Simulation summary

silanol-terminated SiO<sub>2</sub> (α-cristobalite, (101) face) with 4.9 single ≡Si–OH sites per nm², O atom (in C2H7OSi; bonded to H and Si; accepting an H bond from O, donating an H bond to O) of the adsorbed product of the step O-SiMe2(NMe2)* + H2O → O-SiMe2(OH)* + HNMe2 (earlier: SiMe2(NMe2)2 binds at O-H and loses NMe2 as HNMe2), at a coverage of 0.61/nm² | r2SCAN+rVV10 (remark: the product may have lower forms) | internuclear distance of the oxygen-hydrogen bond 0.97 Å | internuclear distance of the oxygen-silicon bond 1.66 Å | H-bond distance as acceptor, measured to the H on the donor O 1.78 Å | r(H···O) as hydrogen-bond donor 2.00 Å | vertical position with respect to the top non-H surface atom prior to adsorption 1.1 Å
OH-terminated amorphous HfO<sub>2</sub> (6.7 OH nm⁻²), surface O atom (bonded to H and 2 Hf, and to Zr of the adsorbate; 2.2 Å below the adsorbate-free surface's top heavy atom) beside intact adsorbed ZrCl4, at a coverage of 0.84/nm² | r2SCAN+rVV10 (remark: one small patch, and a learned potential made the glass; a bond of the surface opens) | internuclear distance of the oxygen-hydrogen bond 0.97 Å | shortest O–Hf bond 2.24 Å | largest bond length d(O–Hf) 2.35 Å | r(O_surf–Zr_ads) 2.24 Å
hydroxylated α-Al2O3(0001), with 15.3 bridging OH per nm², O atom (in C6H17HfN2O; bonded to H and Hf; accepting an H bond from O) of the adsorbed product of the step O-Hf(NEtMe)3* + H2O → O-Hf(NEtMe)2(OH)* + HNEtMe (earlier: Hf(NEtMe)4 binds at O-H and loses NEtMe as HNEtMe), coverage 0.73 per nm² | r2SCAN+rVV10 (remark: the product may have lower forms) | internuclear distance of the oxygen-hydrogen bond 0.96 Å | internuclear distance of the oxygen-hafnium bond 2.05 Å | H-bond distance as acceptor, measured to the H on the donor O 2.00 Å | vertical position with respect to the top non-H surface atom prior to adsorption 2.3 Å
gaseous phenol, O atom (bonded to H and C), isolated-molecule calculation | r2SCAN+rVV10 | internuclear distance of the oxygen-hydrogen bond 0.96 Å | internuclear distance of the oxygen-carbon bond 1.36 Å
hydroxylated MgO(111), with 13.1 bridging OH per nm², surface O atom (bonded to H, and to Si of the adsorbate; donating an H bond to O; 0.8 Å above the adsorbate-free surface's top heavy atom) beside intact adsorbed SiCl4, coverage 1.09 per nm² | r2SCAN+rVV10 (remark: a bond of the surface opens) | internuclear distance of the oxygen-hydrogen bond 1.00 Å | r(O_surf–Si_ads) 1.68 Å | r(H···O) as hydrogen-bond donor 1.75 Å
clean (111)-oriented Cu<sub>2</sub>O surface, surface O atom (bonded to H and 3 Cu; 0.1 Å below the adsorbate-free surface's top heavy atom) beside reacted HCl (split into Cl (on Cu) and H (on O)), at a coverage of 0.81/nm² | r2SCAN+rVV10 (remark: another termination may be more stable; the surface is metastable, as it has a lower form; includes a rearrangement of the slab; other products may be lower) | internuclear distance of the oxygen-hydrogen bond 0.97 Å | shortest O–Cu bond 1.85 Å | largest bond length d(O–Cu) 1.94 Å
Si-face 4H-SiC(0001) with 1 ML of H in on-top sites, O atom (in OH; bonded to H, and to Si of the surface; donating an H bond to O) of reacted O2 (split into 2 × OH (with H from the slab, on Si)), at a coverage of 1.02/nm² | r2SCAN+rVV10 (remark: other products may be lower) | internuclear distance of the oxygen-hydrogen bond 0.97 Å | interatomic distance of the O-Si bond (adsorbate to substrate) 1.64 Å | r(H···O) as hydrogen-bond donor 2.14 Å | vertical position with respect to the top non-H surface atom prior to adsorption 1.6 Å
pristine tungsten (110) substrate, O atom (bonded to H and C, and to W of the surface) of intact adsorbed MeOH, at a coverage of 0.88/nm² | r2SCAN+rVV10 | internuclear distance of the oxygen-hydrogen bond 0.97 Å | internuclear distance of the oxygen-carbon bond 1.45 Å | interatomic distance of the O-W bond (adsorbate to substrate) 2.22 Å | vertical position with respect to the top non-H surface atom prior to adsorption 2.3 Å
OH-terminated amorphous InGaZnO<sub>4</sub> (6.9 OH nm⁻²), O atom (in Cl2HOZr; bonded to H and Zr, and to In of the surface) of the adsorbed product of the step O-ZrCl3* + H2O → O-ZrCl2(OH)* + HCl (earlier: ZrCl4 binds at O-H and loses Cl as HCl), at a coverage of 0.86/nm² | r2SCAN+rVV10 (remark: one small patch, and a learned potential made the glass; the surface is metastable, as it has a lower form; the product may have lower forms) | internuclear distance of the oxygen-hydrogen bond 0.96 Å | internuclear distance of the oxygen-zirconium bond 2.14 Å | interatomic distance of the O-In bond (adsorbate to substrate) 2.19 Å | vertical position with respect to the top non-H surface atom prior to adsorption 0.3 Å
clean (10-10)-oriented AlN surface, O atom (bonded to H and C, and to Al of the surface) of intact adsorbed MeOH, at a coverage of 1.08/nm² | r2SCAN+rVV10 (remark: at best metastable, as a reacted form is lower) | internuclear distance of the oxygen-hydrogen bond 0.97 Å | internuclear distance of the oxygen-carbon bond 1.45 Å | interatomic distance of the O-Al bond (adsorbate to substrate) 1.90 Å | vertical position with respect to the top non-H surface atom prior to adsorption 1.8 Å
bare Cu(111), O atom (bonded to H and C) of intact adsorbed HCOOH, coverage 1.14 per nm² | r2SCAN+rVV10 | internuclear distance of the oxygen-hydrogen bond 1.00 Å | internuclear distance of the oxygen-carbon bond 1.31 Å | vertical position with respect to the top non-H surface atom prior to adsorption 3.0 Å